Simulation summary

r²SCAN run on Ba1 O4 Sn1 Sr1 in C2/m, #12 finished: net magnetization = 0.00 Bohr magnetons per atom
r2SCAN+rVV10 run on Br3 Cu1 Rb1 in I4/mcm, #140 finished: net magnetization = 0.00 Bohr magnetons per atom
r²SCAN run on Ca2 N6 Sr1 Ti3 in C2/m, #12 finished: net magnetization = 0.00 Bohr magnetons per atom
r²SCAN run on Hg1 Ni4 Np1 in F-43m, #216 finished: net magnetization = 0.00 Bohr magnetons per atom
r²SCAN run on Na5 Ni1 S4 in P21/m, #11 finished: net magnetization = 0.00 Bohr magnetons per atom
r2SCAN+U run on Cr1 O4 V1 in P2/c, #13 finished: net magnetization = 0.00 Bohr magnetons per atom
r²SCAN run on CsAlGeSi4 in I-4m2 finished: net magnetization = 0.00 Bohr magnetons per atom
HSE06 run on Cs3 S5 Sc1 Si1 in C2/m, #12 finished: net magnetization = 0.00 Bohr magnetons per atom